First-principles data

BaAuSnGe$_{2}$ (space group I4mm, No. 107) was studied in DFT-r2SCAN, where its reflectance at a wavelength of 450 nm equals 53 %, its reflectance at a wavelength of 550 nm equals 52 %, its reflectance at a wavelength of 633 nm equals 58 % and its reflectance at a wavelength of 650 nm equals 60 %.

Rb$_{3}$Pu$_{2}$ZrSe$_{6}$ (space group C2/m, No. 12) was studied in r2SCAN+rVV10, where its first-neighbor distance r(Zr–Se) equals 2.75 angstrom, its first-neighbor distance r(Pu–Se) equals 2.94 angstrom and its first-neighbor distance r(Rb–Se) equals 3.35 angstrom.